DFT results

Formula; Space group; Theory; Remark; Highest optical phonon frequency at Γ [cm⁻¹]
ZrPd2Sb; P63/mmc; PET-OMat-S (machine-learned potential); without LO-TO splitting; 182
NaBrF6; R-3m; PET-MAD-S 1.6 (machine-learned potential); without LO-TO splitting; 566